DFT results

diamond cubic elemental silicon [No. 227], gallium-copper pair (Ga_Si–Cuᵢ), in the q = 0 charge state
functional: r2SCAN
remark: such values missed their lab check; one k-point can split like atoms by about 0.3 eV; the frozen core may make Si's shifts 10 to 20% too large
Si 2p core-electron binding energy shift ΔCEBE referenced to defect-free bulk (initial-state model, mean of 3 atoms at a distance of 2.3 Å from the defect centre): -0.15 eV
Si 2p core-electron binding energy shift ΔCEBE referenced to defect-free bulk (initial-state model, mean of 3 atoms at a distance of 3.1 Å from the defect centre): 0.17 eV
ΔEB(Si 2p) w.r.t. perfect bulk (initial-state approx., 1 atom, 3.5 Å from defect center): -0.21 eV
Si 2p core-electron binding energy shift ΔCEBE referenced to defect-free bulk (initial-state model, mean of 2 atoms at a distance of 3.6 Å from the defect centre): 0.20 eV
ΔEB(Si 2p) w.r.t. perfect bulk (initial-state approx., 1 atom, 3.7 Å from defect center): 0.19 eV
ΔEB(Si 2p) w.r.t. perfect bulk (initial-state approx., 1 atom, 4.0 Å from defect center): -0.05 eV